Pt at the Si position (PtSi) in beta-Si3N4 (charge -1, spin 1/2, about C1 symmetry, nucleus: Pt with 4 N at 1.97 to 2.12 Å, part of the defect and with the most spin) was studied in HSE06 hybrid DFT (remark: transition-metal guests' couplings missed their lab check; much of the isotropic part may be the PAW potential's error; the orbital term is left out, and may be large), where its principal ¹⁹⁵Pt hyperfine value (smallest in size) equals 113 MHz, its principal ¹⁹⁵Pt hyperfine value (middle in size) equals -705 MHz, its principal ¹⁹⁵Pt hyperfine value (largest in size) equals -894 MHz and its core-polarization part of the isotropic ¹⁹⁵Pt hyperfine coupling equals -973 MHz.